Simulation summary

wurtzite mercury(II) telluride (P6$_3$mc, #186) by r²SCAN+rVV10 → real dielectric function ε$_1$(633 nm) 12, imaginary part of the dielectric function at 633 nm 6.9
tetragonal Al$_4$ZnPt$_3$Sr$_2$ (P$\bar{4}$m2, #115) by r2SCAN → reflectance at a wavelength of 450 nm 64 %, reflectance at a wavelength of 550 nm 68 %, reflectance at a wavelength of 633 nm 68 %, reflectance at a wavelength of 650 nm 68 %
tetragonal Co$_9$VNb$_2$ (P4/mmm, #123) by r2SCAN → Nb 4d partial density of states at the Fermi level per eV per Nb atom 0.11, V 3d partial density of states at the Fermi level per eV per V atom 0.23, Co 3d partial density of states at the Fermi level per eV per Co atom 0.64
orthorhombic Sn$_3$O$_2$F$_2$ (Pnma, #62) by r²SCAN+rVV10 → E above hull 110 meV per atom, cohesive energy E$_c$ 4.33 eV/atom, density ρ 5.06 g/cm^3, formation energy with SOC -1.764 eV/atom
orthorhombic Dy$_3$O$_4$Br (Cmcm, #63) by r2SCAN → splitting of the top two valence bands 0.00 eV
orthorhombic UCdPb$_2$O$_8$ (Cmmm, #65) by r2SCAN → volume 14.4 Å³ per atom
tetragonal Ac$_2$NHTe (I$\bar{4}$m2, #119) by r2SCAN → H 1s orbital occupancy per atom 1.0, centroid of the occupied H 1s PDOS (E$_{VBM}$ = 0) -3.51 eV, Te 5s orbital occupancy per atom 1.6, centroid of the occupied Te 5s PDOS (E$_{VBM}$ = 0) -10.24 eV, Te 5p orbital occupancy per atom 4.4, centroid of the occupied Te 5p PDOS (E$_{VBM}$ = 0) -1.87 eV
La8Co3Ir2 (C2/m) by r2SCAN → calculated band-gap energy (incl. SOC) 0.00 eV
rhombohedral ZrNa$_2$I$_6$ (R$\bar{3}$, #148) by r²SCAN+rVV10 → splitting of the top two valence bands 0.12 eV
cubic GaAgMgCa (F$\bar{4}$3m, #216) by r2SCAN → unscreened Drude plasma energy 5.76 eV, energy of the lowest plasmon mode 12.10 eV, quasi-static Q$_{LSPR}$ (−ε$_1$/ε$_2$) at 633 nm 1.0, solar energy absorption of an opaque layer 28 %, T$_{vis}$ of a 10 nm film 31 %, mean imaginary part of the interband dielectric function from 800 to 2500 nm 39
Y2FeCo2 (Immm) by r2SCAN → plasma energy ħω_p 2.69 eV, RMS Fermi velocity 2.83 ×10⁵ m/s, figure of merit ρ$_{0λ}$ 20.1 ×10⁻¹⁶ Ω m², minimum unscreened plasma frequency 2.34 eV, largest intraband plasma frequency 3.07 eV, ρλ along the most favorable axis 15.5 ×10⁻¹⁶ Ω m²
PdAuSe4 (P2/m) by r2SCAN → average Bader charge of Pd 0.28 e, average Bader charge of Au 0.14 e, average Bader charge of Se -0.10 e
monoclinic Fe$_4$GeO$_8$ (C2/m, #12) by r²SCAN+U → mean Fe Bader volume 8.5 Å^3, mean Ge Bader volume 6.4 Å^3, mean O Bader volume 13.3 Å^3
BaSm₂NiO₅ (Immm) by r²SCAN+U → average electron effective mass 0.85 m0
orthorhombic Pt$_2$Mg$_4$LaBa (Amm2, #38) by r2SCAN → unscreened Drude plasma energy 3.14 eV, minimum unscreened ħω_p over polarizations 2.35 eV, energy of the lowest plasmon mode 9.91 eV, quasi-static Q$_{LSPR}$ (−ε$_1$/ε$_2$) at 633 nm 0.24, solar energy absorption of an opaque layer 41 %, T$_{vis}$ of a 10 nm film 30 %
gallosilicate sodalite Ga$_3$Na$_4$Si$_3$O$_{12}$Cl by r2SCAN → Na-site V$_{zz}$ -0.117 ×10²¹ V/m², quadrupole asymmetry parameter for sodium 0.00, absolute value of eQV_zz/h at the sodium nucleus 0.295 MHz, highest Na NQR frequency 0.147 MHz, Ga-site V$_{zz}$ -1.12 ×10²¹ V/m², quadrupole asymmetry parameter for gallium 0.00
tetragonal Pt$_2$ZrY$_2$ (P4/mbm, #127) by r2SCAN → ε$_2$^inter(0.5 eV) 53, ε$_2$^inter(0.75 eV) 37, ε$_2$^inter(1 eV) 40, ε$_2$^inter(1.25 eV) 27, ε$_2$^inter(1.5 eV) 23, ε$_2$^inter(2 eV) 20
tetragonal Ga$_2$Ru$_2$Mg (P4/mbm, #127) by r2SCAN (remark: metallic, and in good metals electrons carry most of the heat) → B/G ratio 2.05, longitudinal speed of sound 5.74 km s⁻¹, shear wave velocity 3.12 km s⁻¹, Debye sound velocity v$_D$ 3.48 km s⁻¹, characteristic Debye temperature Θ 424 K, theoretical minimum κ$_L$ 1.1 W/(m·K)
monoclinic SnLaLiTe$_3$ (P2$_1$/m, #11) by r²SCAN+rVV10 → mean Li Bader volume 3.9 Å^3, mean La Bader volume 24.3 Å^3, mean Sn Bader volume 25.5 Å^3, mean Te Bader volume 45.3 Å^3
trigonal Mn$_2$SrRb$_3$F$_9$ (P$\bar{3}$m1, #164) by HSE06 → calculated smallest direct band-gap energy E$_g$,dir 5.15 eV
triclinic C$_{17}$H$_{14}$O$_3$S$_2$ (P$\bar{1}$, #2) by r²SCAN+rVV10 → shortest C–H distance 1.08 Å, shortest C–O distance 1.21 Å, C–C nearest-neighbor distance 1.36 Å, shortest C–S distance 1.75 Å
tetragonal PdSrLiAs$_2$ (I$\bar{4}$m2, #119) by r2SCAN → mean Li Bader volume 3.4 Å^3, mean Sr Bader volume 18.6 Å^3, mean Pd Bader volume 22.4 Å^3, mean As Bader volume 27.0 Å^3
Na2YInBr6 (R3) by r²SCAN+rVV10 → E above hull 32 meV per atom, cohesive energy E$_c$ 3.51 eV/atom, density ρ 3.77 g/cm^3
MnPtIrO6 (P-31c) by r²SCAN+U → magnetic moment per atom 0.22 μB/atom